First-principles data

compound & space group & method & result \\
\hline
(NH4)2In2B2P4O16(OH)2 & P-1 & r²SCAN & mean Bader basin volume (N) 15.2 Å³; mean Bader basin volume (H) 2.4 Å³; mean Bader basin volume (In) 11.4 Å³; mean Bader basin volume (B) 1.1 Å³; mean Bader basin volume (P) 2.8 Å³; mean Bader basin volume (O) 15.7 Å³ \\
Y2CoZn2 & C2/m & r²SCAN & elastic constant (C44) 49.9 GPa; elastic constant (C55) 36.5 GPa; elastic constant (C66) 15.2 GPa; elastic constant (C15) -0.7 GPa; elastic constant (C25) 1.2 GPa; elastic constant (C35) -4.6 GPa \\
CoRhSe4 & P21/c & r²SCAN & magnetisation 0.21 T; spin polarisation at Fermi level 13 % \\
AgIn4 & I4/m & r²SCAN & mean Bader charge (Ag) -0.23 e; mean Bader charge (In) 0.06 e \\